## triclinic Al1 Cd1 Sc1 Se3 Te1 [P1, no. 1]
GW (G₀W₀@r2SCAN) results
calculated smallest valence-to-conduction band gap at the same k-point: 3.229 eV

## La2Ti2O7 [C2/m]
HSE06 results
electron effective mass: 1.91 m_e

## tetragonal Ag1 Al2 Cu1 S4 [I-42m, no. 121]
r2SCAN+D3(BJ) results
electron effective mass: 0.25 m_e

## tetragonal Co2 Cu1 Mn1 N1 [P4/mmm, no. 123]
HSE06 results
density of electronic states g(E) within roughly 0.2 eV on either side of the Fermi level: 0.172 states/eV per atom
spin polarisation in the vicinity of the Fermi level: -50.35 %
largest on-site spin moment: 3.605 μB

## rhombohedral Cd1 Mg1 Te3 Zn1 [R3m, no. 160]
HSEsol results
calculated band-gap energy: 1.93 eV

## rhombohedral Mn3 Mo1 S8 [R-3m, no. 166]
HSE06 results
density of electronic states g(E) within roughly 0.4 eV on either side of the Fermi level: 0.210 states/eV per atom
spin polarisation in the vicinity of the Fermi level: 99.08 %
largest on-site spin moment: 3.534 μB

## M'-lutetium tantalate
PET-OMAD-S (machine-learned potential) results
Debye characteristic temperature from elastic data: 346.6 K

## orthorhombic Cl3 H2 [Fdd2, no. 43]
LDA results
E_f: -0.18 eV atom⁻¹

## Mg2Hg2Te3Se [Fmm2]
MS0 results
V/N: 32.4 Å^3/atom

## tetragonal Al1 C1 Mo1 [P4/nmm, no. 129]
r²SCAN results
density of electronic states g(E) within roughly 0.2 eV on either side of the Fermi level: 0.462 states/eV per atom
direction-averaged Drude plasma frequency: 6.574 eV
Drude plasma frequency for light polarized in the basal plane: 7.705 eV
unscreened plasma frequency along c: 3.300 eV
mean ρ0 × λ over crystal directions: 8.356 10⁻¹⁶ Ω m²
basal-plane resistivity scaling figure of merit (ρ0λ): 6.226 10⁻¹⁶ Ω m²

## monoclinic Ba1 In2 Se3 Te1 [C2, no. 5]
PBEsol results
bulk modulus: 27 GPa

## monoclinic Cd1 Cl6 Ta2 [C2/m, no. 12], fixed V2CdCl6 cell
rVV10 results
softest optical mode frequency at q = 0 (negative if unstable): 35.19 cm-1